Computed values

When a Zn atom (bonded to 4 O at 1.89 to 2.02 Å) in amorphous In-Ga-Zn-O (In:Ga:Zn = 4:2:3) (defect-free, quenched sample 4) is calculated with HSE06 on r2SCAN geometries (remark: such values missed their lab check; a learned potential made the glass), the ⁶⁷Zn C_Q is -20.2 MHz.
We ran DFT (LDA) on La-doped wurtzite Ga0.75Sc0.25N with La on 16.7% of cation sites (stress-free, one quasi-random Ga28Sc12La8N48 cell, single domain) (remark: not checked against measurements) and found that its stiffness matrix element C11 is 206 GPa, its stiffness matrix element C12 is 126 GPa, its stiffness matrix element C13 is 116 GPa, its stiffness matrix element C33 is 205 GPa and its stiffness matrix element C44 is 53 GPa.
We ran binary-encounter-Bethe (BEB) theory on Hartree-Fock orbitals with an ωB97M-V threshold on gaseous GaClBr2 (name: dibromochlorogallium) (remark: not checked against measurements) and found that its k_iz (Maxwellian, T_e = 2 eV) is 2.5e-16 m³/s, its k_iz (Maxwellian, T_e = 3 eV) is 2.4e-15 m³/s, its k_iz (Maxwellian, T_e = 5 eV) is 1.8e-14 m³/s and its k_iz (Maxwellian, T_e = 10 eV) is 9.4e-14 m³/s.
We ran B3LYP-D4/C-PCM on attack by HF2⁻(aq) on the SiON model cluster Si(NHSiH3)(OSiH3)(OH)-NHSiH3 with rupture of the Si–N bond (3 further explicit waters, etchant at 1 mol/L, associative path) (remark: this method missed its lab check; ωB97M-V's Si-N barriers are far below those from measured etch rates) and found that its G(top) − G(bottom) at 25 °C for the two points that set the ωB97M-V barrier is 53.0 kJ/mol.
We ran PBE0-D3(BJ) on gaseous SbPh3 and found that its d_Sb-C (central atom-ligand bond) is 2.146 angstrom, its IAO net atomic charge on the central antimony atom is 0.72 e and its q(Sb) of the central atom from Bader analysis is 1.14 e.
When bis(ethylbenzene)molybdenum adsorbed on a full inhibitor layer of acetylacetone (enol) (bound by Hacac + OH* → C5H7O2* + H2O; 3.6 per nm²) on amorphous Al2O3 surface bearing 7.2 OH groups per nm² (1.11 nm² cell, gas at 10 Pa) is calculated with transition-state theory on r2SCAN+rVV10 (remark: not checked against measurements; crowded by its periodic images; one patch of a glass that a learned potential made; the slab has a lower form; with estimated vibrations), the log10(equilibrium coverage) of the molecularly adsorbed species at 250 °C, as a fraction of sites and with reactions neglected is -7.5.
We ran rev-vdW-DF2 on an adlayer of SiF on Si-terminated C54-TiSi2(111) (1.36 nm² cell) (remark: the surface itself rearranges; at best metastable in rev-vdW-DF2; lies above a mixture of thinner and denser layers in rev-vdW-DF2; may be far too high, as forms that rebuild the surface were set aside) and found that its eΦ at an adsorbate coverage of 4.4 per nm² is 5.67 eV and its average net Bader charge on each adsorbate at 4.4 nm^-2 is -0.22 e.
When the gas-phase reaction ZrCl3(NEt2) → ZrHCl3 + EtN=CHMe is calculated with ωB97M-V//PBE0-D3(BJ) (remark: not checked against measurements), the ΔH(298 K) of reaction is 212.5 kJ/mol, the reaction Gibbs energy, Δ_rG, at T = 298 K and p = 1 bar is 160 kJ/mol, the reaction Gibbs energy, Δ_rG, at T = 500 K and p = 1 bar is 121 kJ/mol and the reaction Gibbs energy, Δ_rG, at T = 700 K and p = 1 bar is 81 kJ/mol.
We ran DFT-r2SCAN on Cd replacing Ga (CdGa) in wurtzite gallium nitride (net spin 1 μB at charge 0 and 0 μB at charge -1) (remark: this method missed its lab check) and found that its ε(0/1-) − E_v is 0.23 eV and its E_c − ε(0/1-) is 2.13 eV. When GaN (P63mc) is measured, the defect level above the valence band is 550 meV, or 0.55 eV (for Cd, acceptor on Ga site, low concentration). When GaN (wurtzite, P63mc) is measured, the defect level above the valence band is 0.55 eV (for Cd, acceptor, Ga site).
When the gas-phase reaction Al(CH3)3 + HOSiH2OSiH2OH → Al(OSiH2OSiH2OH)(CH3)2 + CH4 (path: proton relay through the neighboring OH; second reactant: a molecular model of a pair of neighbouring silanols; surface modeled: silica) is calculated with transition-state theory with Eckart tunneling on CCSD(T)//ωB97X-D3(BJ) (remark: not checked against measurements; the direct proton transfer may be lower; overstated, as the saddle lies below the reactants), the log10(k_∞/cm³ molecule⁻¹ s⁻¹) at 100 °C is -12.4, the log10(k_∞/cm³ molecule⁻¹ s⁻¹) at 200 °C is -13.1, the log10(k_∞/cm³ molecule⁻¹ s⁻¹) at 300 °C is -13.5 and the log10(k_∞/cm³ molecule⁻¹ s⁻¹) at 400 °C is -13.7.
When scission of CH3CH2C* into CH3CHC* and H* on the (100) face of the δ phase of Ni2Si terminated by Ni (axes b < a < c) is calculated with optB88-vdW//rev-vdW-DF2 (remark: the same calculation in rev-vdW-DF2 missed its lab check), the forward barrier E_a,fwd, referenced to the adsorbed reactant is 0.41 eV.
We ran DFT-r2SCAN on a Ga atom (bonded to 4 O; 3.87 Å from the defect) at an O vacancy holding one H (charge +1; as H on metal; the missing O was bonded to 2 Ga and 1 Zn; nearest metals Ga at 1.8 Å, Ga at 2.1 Å, Zn at 2.7 Å, In at 3.6 Å and In at 3.9 Å) in low-density a-InGaZnO4 (ρ = 5.24 g/cm³) (remark: not checked against measurements; a learned potential made the glass; without the cell's charged background, about 0.2 eV higher per unit of positive charge; with the core hole its sign may differ) and found that its initial-state Ga 1s core-level shift (CLS) from the mean Ga binding energy in the defect-free film is 0.29 eV and its initial-state Ga 1s core-level binding energy shift relative to the same atom in the defect-free structure is 0.03 eV.